- second intermediate in the aqueous cleavage of the Ga-O bond of Ga(OH)2(H2O)-OSi(OH)3 (a cluster model of a silicate of Ga) by H2O2 (keeping its O-O bond), 3 further explicit waters, etchant at 1 mol/L, a path on which the metal first binds the new group; at this point: with the bond whole and a new group other than water on the metal: B3LYP-D4/C-PCM interatomic distance r(Ga-O) for the bond to the departing group 1.828 Å